Relaxed structures from a DFT study of Co substituting for Ni at the (111) twin boundary in MnP-type NiSi

They can include metastable forms and reference structures, such as a clean host or a free molecule. Learned potentials proposed many of the starting structures, and made any amorphous part.

A slab (CoNi119Si120), relaxed in r2SCAN with the first 42 atoms held:
240
Lattice="10.3848 6.2326 0 -7.9396 6.2326 0 0 0 37.08" pbc="T T F"
Si -6.46 6.604 17.323
Si -0.352 6.603 17.323
Si 5.756 6.603 17.323
Ni -4.723 5.061 17.432
Ni 1.385 5.062 17.432
Ni 7.494 5.061 17.432
Si -2.501 4.282 17.643
Si 3.607 4.282 17.643
Si 1.776 10.515 17.643
Ni 2.162 2.571 17.686
Si -0.055 3.265 17.675
Ni 0.33 8.804 17.686
Ni 6.438 8.804 17.686
Si -1.886 9.498 17.675
Si 4.222 9.498 17.675
Si -4.05 7.264 17.844
Si 2.059 7.263 17.844
Si 8.167 7.263 17.844
Ni 0.085 1.333 18.978
Ni -0.811 5.036 18.977
Ni 5.298 5.035 18.977
Ni -1.746 7.565 18.978
Ni 4.362 7.565 18.978
Ni 3.466 11.268 18.977
Si -4.04 7.27 20.108
Si 2.068 7.269 20.108
Si 8.176 7.269 20.108
Ni 2.168 2.575 20.275
Si -0.048 3.268 20.272
Si -2.494 4.283 20.309
Si 3.614 4.283 20.309
Ni 0.337 8.808 20.275
Ni 6.445 8.808 20.275
Si -1.879 9.5 20.272
Si 4.229 9.5 20.272
Si 1.783 10.516 20.309
Ni -4.713 5.064 20.511
Ni 1.395 5.064 20.511
Ni 7.504 5.064 20.511
Si -6.449 6.605 20.629
Si -0.341 6.605 20.629
Si 5.767 6.605 20.629
Ni -0.963 0.999 6.497
Ni -2.792 7.233 6.498
Ni 3.317 7.233 6.498
Ni -1.703 4.898 6.86
Ni 4.405 4.897 6.86
Ni 2.574 11.133 6.86
Si -5.632 5.253 7.185
Si 0.476 5.253 7.185
Si 6.584 5.255 7.184
Si 0.715 1.931 7.528
Si -1.793 2.802 7.473
Si 4.314 2.801 7.474
Si -1.116 8.165 7.528
Si 4.992 8.167 7.53
Si 2.484 9.036 7.474
Ni -3.952 3.649 7.61
Ni 2.154 3.648 7.609
Ni 0.324 9.882 7.609
Ni -5.076 7.369 7.869
Ni 1.033 7.369 7.869
Ni 7.14 7.369 7.869
Si -3.357 5.817 8.052
Si 2.751 5.816 8.05
Si 8.859 5.817 8.053
Ni -7.154 6.216 8.807
Ni -1.046 6.217 8.806
Ni 5.061 6.217 8.805
Ni -0.142 3.712 8.914
Ni 5.967 3.712 8.914
Ni 4.136 9.945 8.916
Si -4.02 4.028 9.794
Si 2.088 4.027 9.793
Si 0.256 10.26 9.793
Ni -2.259 2.536 9.916
Ni 3.85 2.536 9.916
Ni 2.018 8.769 9.916
Si 0 1.758 10.109
Si -5.479 6.99 10.111
Si 0.629 6.989 10.11
Si 6.736 6.989 10.11
Si -1.831 7.99 10.109
Si 4.277 7.99 10.109
Ni -3.24 6.22 10.315
Ni 2.868 6.219 10.314
Ni 8.976 6.22 10.315
Si -1.516 4.673 10.481
Si 4.592 4.673 10.48
Si 2.76 10.905 10.482
Ni -5.393 4.995 11.281
Ni 0.715 4.995 11.282
Ni 6.823 4.995 11.282
Ni 1.689 2.501 11.529
Ni -0.142 8.733 11.529
Ni 5.966 8.733 11.529
Si -2.161 2.814 12.207
Si 3.947 2.815 12.207
Si 2.116 9.047 12.207
Ni -0.446 1.293 12.439
Ni -2.277 7.525 12.439
Ni 3.831 7.525 12.439
Si -3.676 5.759 12.604
Si 2.432 5.759 12.603
Si 8.54 5.759 12.604
Si -6.138 6.748 12.67
Si -0.03 6.748 12.669
Si 6.078 6.748 12.669
Ni -1.429 4.984 12.79
Ni 4.679 4.984 12.79
Ni 2.848 11.216 12.791
Si 0.28 3.453 13.023
Si -1.552 9.685 13.023
Si 4.557 9.685 13.023
Ni -3.561 3.758 13.736
Ni 2.547 3.759 13.736
Ni 0.715 9.991 13.736
Ni -4.411 7.507 13.99
Ni 1.697 7.507 13.989
Ni 7.805 7.507 13.99
Si -0.324 1.557 14.73
Si -2.155 7.79 14.73
Si 3.953 7.79 14.73
Ni -6.545 6.265 14.98
Ni -0.437 6.264 14.98
Ni 5.671 6.264 14.98
Si -1.846 4.518 15.085
Si 4.263 4.518 15.084
Si 2.431 10.751 15.085
Si -4.31 5.504 15.171
Si 1.798 5.503 15.171
Si 7.906 5.504 15.171
Ni 0.403 3.721 15.307
Ni -1.428 9.954 15.307
Ni 4.68 9.954 15.307
Si 2.115 2.201 15.48
Si 0.284 8.434 15.48
Si 6.392 8.434 15.48
Ni -1.718 2.547 16.219
Ni -3.549 8.78 16.219
Ni 2.559 8.78 16.219
Ni -2.574 6.267 16.494
Ni 3.534 6.266 16.494
Ni 9.642 6.267 16.494
Ni -2.56 6.27 21.45
Ni 3.547 6.27 21.451
Ni 9.656 6.27 21.45
Ni -1.708 2.552 21.734
Ni -3.54 8.785 21.734
Ni 2.57 8.784 21.734
Si 2.128 2.202 22.48
Si 0.297 8.432 22.477
Si 6.402 8.432 22.475
Ni 0.417 3.722 22.635
Ni -1.413 9.955 22.632
Ni 4.694 9.955 22.634
Si -4.301 5.508 22.773
Si 1.809 5.503 22.776
Si 7.917 5.507 22.772
Si -1.832 4.524 22.871
Si 4.277 4.523 22.871
Si 2.443 10.756 22.87
Ni -6.536 6.266 22.977
Ni -0.428 6.268 22.981
Ni 5.681 6.267 22.977
Si -0.31 1.562 23.217
Si -2.143 7.794 23.213
Si 3.965 7.793 23.218
Ni -4.396 7.507 23.963
Ni 1.711 7.502 23.962
Ni 7.82 7.506 23.958
Ni -3.551 3.759 24.206
Ni 2.567 3.76 24.217
Ni 0.724 9.995 24.21
Si 0.301 3.452 24.926
Si -1.537 9.683 24.92
Si 4.573 9.688 24.925
Ni -1.417 4.987 25.172
Ni 4.692 4.99 25.172
Ni 2.858 11.221 25.17
Si -3.667 5.754 25.338
Si 2.45 5.756 25.347
Si 8.553 5.76 25.34
Si -6.114 6.741 25.29
Si -0.002 6.739 25.298
Si 6.102 6.745 25.288
Ni -0.42 1.29 25.507
Ni -2.25 7.517 25.496
Ni 3.852 7.526 25.507
Si -2.144 2.815 25.72
Si 3.969 2.809 25.745
Si 2.126 9.048 25.722
Ni 1.708 2.496 26.431
Ni -0.132 8.73 26.434
Ni 5.984 8.732 26.431
Ni -5.375 4.985 26.669
Ni 0.747 4.978 26.672
Ni 6.841 4.982 26.66
Si -1.498 4.676 27.478
Si 4.586 4.657 27.482
Si 2.767 10.912 27.478
Ni -3.206 6.199 27.605
Ni 2.892 6.218 27.62
Ni 8.999 6.215 27.614
Si 0.033 1.727 27.828
Si -1.834 7.973 27.825
Si 4.306 7.965 27.829
Si -5.449 6.979 27.869
Si 0.625 6.959 27.865
Si 6.739 6.955 27.861
Ni -2.242 2.498 27.983
Co 3.867 2.51 27.978
Ni 2.03 8.735 27.985
Si 2.178 4.042 28.169
Si -3.953 4.055 28.166
Si 0.318 10.29 28.165
Ni -0.101 3.714 28.948
Ni 4.169 9.95 28.95
Ni 6.006 3.719 28.953
Ni -7.177 6.202 29.235
Ni -1.077 6.205 29.245
Ni 5.029 6.204 29.239
Si -3.225 5.893 29.994
Si 2.886 5.891 30.004
Si 9.001 5.888 29.997
Ni -5.091 7.356 30.109
Ni 1.023 7.36 30.093
Ni 7.135 7.36 30.087
Si 4.347 2.748 30.312
Si -1.76 2.761 30.34
Ni -3.904 3.614 30.329
Ni 2.203 3.617 30.336
Si 2.512 8.992 30.345
Ni 0.368 9.849 30.329
Si 0.623 1.97 30.387
Si -1.207 8.205 30.389
Si 4.896 8.205 30.388
Si -5.502 5.208 30.592
Si 0.607 5.213 30.585
Si 6.712 5.215 30.587

A slab (CoNi119Si120), relaxed in r2SCAN with the first 42 atoms held:
240
Lattice="10.3848 6.2326 0 -7.9396 6.2326 0 0 0 37.08" pbc="T T F"
Si -6.46 6.604 17.323
Si -0.352 6.603 17.323
Si 5.756 6.603 17.323
Ni -4.723 5.061 17.432
Ni 1.385 5.062 17.432
Ni 7.494 5.061 17.432
Si -2.501 4.282 17.643
Si 3.607 4.282 17.643
Si 1.776 10.515 17.643
Ni 2.162 2.571 17.686
Si -0.055 3.265 17.675
Ni 0.33 8.804 17.686
Ni 6.438 8.804 17.686
Si -1.886 9.498 17.675
Si 4.222 9.498 17.675
Si -4.05 7.264 17.844
Si 2.059 7.263 17.844
Si 8.167 7.263 17.844
Ni 0.085 1.333 18.978
Ni -0.811 5.036 18.977
Ni 5.298 5.035 18.977
Ni -1.746 7.565 18.978
Ni 4.362 7.565 18.978
Ni 3.466 11.268 18.977
Si -4.04 7.27 20.108
Si 2.068 7.269 20.108
Si 8.176 7.269 20.108
Ni 2.168 2.575 20.275
Si -0.048 3.268 20.272
Si -2.494 4.283 20.309
Si 3.614 4.283 20.309
Ni 0.337 8.808 20.275
Ni 6.445 8.808 20.275
Si -1.879 9.5 20.272
Si 4.229 9.5 20.272
Si 1.783 10.516 20.309
Ni -4.713 5.064 20.511
Ni 1.395 5.064 20.511
Ni 7.504 5.064 20.511
Si -6.449 6.605 20.629
Si -0.341 6.605 20.629
Si 5.767 6.605 20.629
Ni -0.961 1 6.497
Ni -2.792 7.233 6.498
Ni 3.316 7.233 6.498
Ni -1.703 4.899 6.86
Ni 4.405 4.899 6.86
Ni 2.574 11.132 6.86
Si -5.632 5.254 7.184
Si 0.476 5.254 7.185
Si 6.584 5.254 7.184
Si 0.715 1.933 7.529
Si -1.793 2.802 7.473
Si 4.315 2.802 7.473
Si -1.116 8.166 7.528
Si 4.992 8.166 7.528
Si 2.484 9.035 7.473
Ni -3.953 3.649 7.609
Ni 2.155 3.649 7.609
Ni 0.324 9.882 7.609
Ni -5.076 7.37 7.868
Ni 1.033 7.37 7.869
Ni 7.141 7.37 7.868
Si -3.357 5.817 8.052
Si 2.751 5.817 8.052
Si 8.859 5.817 8.052
Ni -7.154 6.217 8.806
Ni -1.046 6.217 8.806
Ni 5.062 6.217 8.805
Ni -0.141 3.712 8.914
Ni 5.967 3.712 8.914
Ni 4.136 9.945 8.914
Si -4.02 4.027 9.793
Si 2.088 4.027 9.793
Si 0.257 10.26 9.793
Ni -2.258 2.536 9.916
Ni 3.85 2.536 9.916
Ni 2.019 8.769 9.916
Si 0.001 1.758 10.109
Si -5.479 6.989 10.11
Si 0.629 6.989 10.11
Si 6.737 6.989 10.11
Si -1.831 7.99 10.109
Si 4.278 7.99 10.109
Ni -3.24 6.22 10.315
Ni 2.869 6.22 10.315
Ni 8.977 6.22 10.315
Si -1.516 4.673 10.481
Si 4.592 4.673 10.48
Si 2.761 10.905 10.481
Ni -5.393 4.995 11.281
Ni 0.715 4.996 11.281
Ni 6.823 4.996 11.281
Ni 1.69 2.501 11.529
Ni -0.142 8.734 11.529
Ni 5.967 8.734 11.529
Si -2.161 2.815 12.207
Si 3.948 2.815 12.206
Si 2.116 9.047 12.206
Ni -0.445 1.293 12.439
Ni -2.277 7.525 12.439
Ni 3.831 7.525 12.439
Si -3.676 5.759 12.604
Si 2.432 5.759 12.604
Si 8.54 5.759 12.604
Si -6.138 6.748 12.669
Si -0.03 6.748 12.669
Si 6.079 6.748 12.669
Ni -1.429 4.984 12.791
Ni 4.679 4.984 12.79
Ni 2.848 11.216 12.79
Si 0.28 3.453 13.023
Si -1.551 9.686 13.023
Si 4.557 9.686 13.023
Ni -3.561 3.759 13.736
Ni 2.547 3.759 13.736
Ni 0.716 9.991 13.736
Ni -4.411 7.508 13.989
Ni 1.697 7.507 13.989
Ni 7.806 7.507 13.989
Si -0.323 1.557 14.73
Si -2.155 7.79 14.73
Si 3.953 7.79 14.73
Ni -6.545 6.265 14.98
Ni -0.437 6.265 14.98
Ni 5.671 6.265 14.98
Si -1.845 4.519 15.084
Si 4.263 4.519 15.084
Si 2.431 10.751 15.084
Si -4.31 5.504 15.171
Si 1.798 5.504 15.171
Si 7.906 5.504 15.171
Ni 0.403 3.722 15.307
Ni -1.428 9.954 15.307
Ni 4.68 9.954 15.307
Si 2.115 2.201 15.479
Si 0.284 8.434 15.48
Si 6.392 8.434 15.48
Ni -1.718 2.548 16.219
Ni -3.549 8.78 16.219
Ni 2.559 8.78 16.219
Ni -2.574 6.267 16.495
Ni 3.534 6.267 16.495
Ni 9.642 6.267 16.494
Ni -2.561 6.269 21.453
Ni 3.548 6.271 21.452
Ni 9.655 6.27 21.452
Ni -1.709 2.553 21.734
Ni -3.539 8.784 21.735
Ni 2.57 8.782 21.735
Si 2.127 2.199 22.475
Si 0.298 8.431 22.478
Si 6.402 8.432 22.475
Ni 0.418 3.722 22.632
Ni -1.412 9.953 22.634
Ni 4.693 9.952 22.636
Si -4.3 5.506 22.774
Si 1.81 5.503 22.773
Si 7.917 5.504 22.772
Si -1.83 4.524 22.877
Si 4.279 4.524 22.868
Si 2.443 10.755 22.867
Ni -6.535 6.265 22.975
Ni -0.425 6.266 22.982
Ni 5.683 6.266 22.978
Si -0.311 1.562 23.216
Si -2.142 7.792 23.218
Si 3.965 7.79 23.22
Ni -4.398 7.506 23.963
Ni 1.711 7.497 23.965
Ni 7.819 7.504 23.956
Ni -3.552 3.761 24.209
Ni 2.562 3.761 24.205
Ni 0.727 9.992 24.209
Si 0.299 3.456 24.921
Si -1.531 9.687 24.925
Si 4.574 9.678 24.926
Ni -1.42 4.989 25.191
Ni 4.695 4.991 25.17
Ni 2.86 11.216 25.163
Si -3.66 5.759 25.343
Si 8.557 5.76 25.342
Si -6.114 6.733 25.285
Si -0.004 6.738 25.299
Si 6.104 6.744 25.294
Si 2.447 5.749 25.354
Ni -0.42 1.293 25.503
Ni -2.251 7.524 25.509
Ni 3.851 7.517 25.51
Si -2.144 2.816 25.708
Si 3.973 2.822 25.718
Si 2.131 9.044 25.721
Ni 1.725 2.494 26.409
Ni -0.122 8.732 26.434
Ni 5.987 8.73 26.436
Ni -5.365 4.975 26.662
Ni 0.738 4.968 26.676
Ni 6.849 4.986 26.667
Si -1.477 4.666 27.52
Si 4.592 4.687 27.482
Si 2.769 10.902 27.464
Ni -3.2 6.202 27.617
Ni 2.88 6.211 27.636
Ni 9.016 6.221 27.617
Si 0.04 1.762 27.813
Si -5.461 6.957 27.845
Si -1.8 7.972 27.835
Si 4.307 7.955 27.833
Si 0.621 6.953 27.868
Si 6.748 6.954 27.88
Ni -2.237 2.491 27.959
Ni 3.87 2.507 27.98
Ni 2.029 8.732 27.986
Si -3.957 4.046 28.177
Si 2.126 4.039 28.187
Si 0.323 10.294 28.169
Ni 6.003 3.736 28.949
Ni 4.164 9.947 28.942
Co -0.131 3.68 29.029
Ni -7.171 6.184 29.209
Ni -1.094 6.228 29.261
Ni 5.038 6.203 29.259
Si -3.231 5.874 30.007
Si 2.901 5.879 30.022
Si 9.002 5.933 29.998
Ni -5.071 7.36 30.068
Ni 1.026 7.372 30.091
Ni 7.142 7.392 30.11
Si 0.654 1.932 30.301
Si 4.341 2.772 30.349
Si -1.841 2.888 30.269
Ni 2.201 3.61 30.35
Si 2.509 9.01 30.343
Ni 0.376 9.876 30.337
Ni -3.972 3.637 30.353
Si -1.215 8.238 30.399
Si 4.874 8.204 30.394
Si 0.601 5.228 30.531
Si -5.538 5.231 30.594
Si 6.721 5.231 30.599

A slab (CoNi119Si120), relaxed in r2SCAN with the first 42 atoms held:
240
Lattice="10.3848 6.2326 0 -7.9396 6.2326 0 0 0 37.08" pbc="T T F"
Si -6.46 6.604 17.323
Si -0.352 6.603 17.323
Si 5.756 6.603 17.323
Ni -4.723 5.061 17.432
Ni 1.385 5.062 17.432
Ni 7.494 5.061 17.432
Si -2.501 4.282 17.643
Si 3.607 4.282 17.643
Si 1.776 10.515 17.643
Ni 2.162 2.571 17.686
Si -0.055 3.265 17.675
Ni 0.33 8.804 17.686
Ni 6.438 8.804 17.686
Si -1.886 9.498 17.675
Si 4.222 9.498 17.675
Si -4.05 7.264 17.844
Si 2.059 7.263 17.844
Si 8.167 7.263 17.844
Ni 0.085 1.333 18.978
Ni -0.811 5.036 18.977
Ni 5.298 5.035 18.977
Ni -1.746 7.565 18.978
Ni 4.362 7.565 18.978
Ni 3.466 11.268 18.977
Si -4.04 7.27 20.108
Si 2.068 7.269 20.108
Si 8.176 7.269 20.108
Ni 2.168 2.575 20.275
Si -0.048 3.268 20.272
Si -2.494 4.283 20.309
Si 3.614 4.283 20.309
Ni 0.337 8.808 20.275
Ni 6.445 8.808 20.275
Si -1.879 9.5 20.272
Si 4.229 9.5 20.272
Si 1.783 10.516 20.309
Ni -4.713 5.064 20.511
Ni 1.395 5.064 20.511
Ni 7.504 5.064 20.511
Si -6.449 6.605 20.629
Si -0.341 6.605 20.629
Si 5.767 6.605 20.629
Ni -0.962 0.996 6.497
Ni -2.793 7.229 6.497
Ni 3.315 7.229 6.497
Ni -1.704 4.895 6.859
Ni 4.405 4.895 6.86
Ni 2.573 11.128 6.86
Si -5.633 5.25 7.184
Si 0.475 5.25 7.184
Si 6.583 5.251 7.184
Si 0.714 1.929 7.529
Si -1.794 2.799 7.473
Si 4.314 2.799 7.473
Si -1.117 8.162 7.528
Si 4.991 8.162 7.528
Si 2.483 9.031 7.472
Ni -3.954 3.646 7.609
Ni 2.154 3.646 7.609
Ni 0.323 9.879 7.609
Ni -5.076 7.366 7.869
Ni 1.032 7.366 7.868
Ni 7.14 7.366 7.868
Si -3.358 5.814 8.051
Si 2.75 5.813 8.051
Si 8.858 5.814 8.052
Ni -7.155 6.213 8.806
Ni -1.047 6.213 8.805
Ni 5.061 6.214 8.805
Ni -0.142 3.709 8.914
Ni 5.966 3.709 8.914
Ni 4.134 9.942 8.914
Si -4.021 4.024 9.793
Si 2.087 4.024 9.793
Si 0.256 10.257 9.793
Ni -2.259 2.533 9.916
Ni 3.849 2.533 9.916
Ni 2.018 8.766 9.916
Si 0 1.755 10.109
Si -5.48 6.987 10.11
Si 0.628 6.986 10.109
Si 6.736 6.986 10.109
Si -1.831 7.987 10.108
Si 4.276 7.987 10.108
Ni -3.241 6.217 10.314
Ni 2.867 6.217 10.314
Ni 8.976 6.217 10.315
Si -1.517 4.67 10.48
Si 4.591 4.67 10.48
Si 2.76 10.902 10.48
Ni -5.394 4.993 11.281
Ni 0.714 4.993 11.281
Ni 6.822 4.993 11.281
Ni 1.689 2.498 11.529
Ni -0.143 8.731 11.529
Ni 5.965 8.731 11.529
Si -2.162 2.812 12.206
Si 3.947 2.813 12.206
Si 2.115 9.045 12.206
Ni -0.446 1.29 12.439
Ni -2.278 7.523 12.438
Ni 3.83 7.523 12.439
Si -3.677 5.757 12.603
Si 2.431 5.757 12.603
Si 8.539 5.757 12.604
Si -6.138 6.746 12.669
Si -0.03 6.746 12.669
Si 6.078 6.746 12.669
Ni -1.43 4.981 12.79
Ni 4.679 4.981 12.79
Ni 2.847 11.214 12.79
Si 0.279 3.451 13.023
Si -1.552 9.683 13.023
Si 4.556 9.683 13.023
Ni -3.562 3.757 13.736
Ni 2.546 3.757 13.736
Ni 0.715 9.989 13.736
Ni -4.411 7.506 13.989
Ni 1.697 7.506 13.989
Ni 7.805 7.506 13.989
Si -0.324 1.556 14.73
Si -2.155 7.789 14.73
Si 3.953 7.789 14.73
Ni -6.545 6.263 14.98
Ni -0.437 6.263 14.98
Ni 5.671 6.263 14.98
Si -1.846 4.518 15.084
Si 4.262 4.517 15.084
Si 2.431 10.75 15.084
Si -4.311 5.503 15.171
Si 1.798 5.503 15.171
Si 7.906 5.503 15.171
Ni 0.403 3.721 15.306
Ni -1.429 9.953 15.306
Ni 4.68 9.953 15.306
Si 2.115 2.2 15.479
Si 0.284 8.432 15.48
Si 6.392 8.433 15.48
Ni -1.718 2.547 16.219
Ni -3.549 8.78 16.219
Ni 2.559 8.78 16.219
Ni -2.574 6.266 16.494
Ni 3.534 6.266 16.494
Ni 9.642 6.266 16.495
Ni -2.561 6.271 21.452
Ni 3.547 6.27 21.451
Ni 9.656 6.271 21.451
Ni -1.708 2.553 21.735
Ni -3.539 8.784 21.734
Ni 2.569 8.784 21.735
Si 2.127 2.202 22.477
Si 0.295 8.433 22.477
Si 6.403 8.434 22.477
Ni 0.417 3.723 22.634
Ni -1.414 9.955 22.632
Ni 4.694 9.955 22.635
Si -4.301 5.507 22.774
Si 1.807 5.509 22.773
Si 7.916 5.508 22.772
Si -1.832 4.525 22.872
Si 4.275 4.524 22.869
Si 2.445 10.757 22.871
Ni -6.537 6.268 22.978
Ni -0.427 6.269 22.98
Ni 5.681 6.268 22.977
Si -0.312 1.562 23.217
Si -2.144 7.794 23.219
Si 3.965 7.793 23.219
Ni -4.398 7.507 23.96
Ni 1.71 7.507 23.961
Ni 7.819 7.509 23.96
Ni -3.552 3.764 24.21
Ni 2.553 3.766 24.211
Ni 0.726 9.996 24.208
Si 0.293 3.454 24.924
Si -1.533 9.687 24.921
Si 4.572 9.689 24.926
Ni -1.418 4.993 25.176
Ni 4.692 4.992 25.166
Ni 2.858 11.226 25.173
Si -3.66 5.762 25.346
Si 2.449 5.762 25.347
Si 8.552 5.761 25.339
Si -6.115 6.745 25.292
Si -0.005 6.744 25.294
Si 6.102 6.745 25.29
Ni -0.426 1.293 25.506
Ni -2.256 7.53 25.512
Ni 3.852 7.526 25.51
Si -2.145 2.824 25.722
Si 3.962 2.821 25.714
Si 2.13 9.052 25.72
Ni 1.707 2.5 26.432
Ni -0.126 8.733 26.431
Ni 5.984 8.731 26.43
Ni -5.365 4.983 26.67
Ni 0.746 4.975 26.66
Ni 6.848 4.983 26.66
Si -1.505 4.703 27.495
Si 4.602 4.69 27.477
Si 2.771 10.912 27.483
Ni -3.225 6.212 27.624
Ni 2.886 6.218 27.629
Ni 9.001 6.211 27.616
Si 0.035 1.72 27.828
Si -1.788 7.946 27.846
Si 4.306 7.968 27.834
Si 0.618 6.947 27.872
Si -5.475 6.962 27.867
Si 6.74 6.954 27.866
Ni -2.243 2.502 27.977
Ni 3.877 2.502 27.97
Ni 2.03 8.73 27.978
Si -3.96 4.045 28.172
Si 2.163 4.053 28.173
Si 0.317 10.284 28.17
Ni -0.109 3.7 28.934
Ni 5.997 3.725 28.948
Ni 4.166 9.954 28.96
Co -1.083 6.213 29.232
Ni -7.183 6.203 29.254
Ni 5.027 6.209 29.252
Si -3.19 5.884 30.003
Si 2.884 5.894 30.019
Si 8.991 5.891 30.002
Ni -5.072 7.371 30.088
Ni 1.037 7.374 30.089
Ni 7.131 7.363 30.089
Si -1.765 2.759 30.338
Si 4.325 2.8 30.328
Ni -3.905 3.615 30.336
Ni 2.176 3.639 30.348
Si -1.213 8.184 30.347
Si 2.508 9.005 30.346
Ni 0.355 9.854 30.337
Si 0.621 1.977 30.388
Si 4.895 8.211 30.395
Si 0.561 5.238 30.52
Si -5.479 5.225 30.586
Si 6.707 5.221 30.594
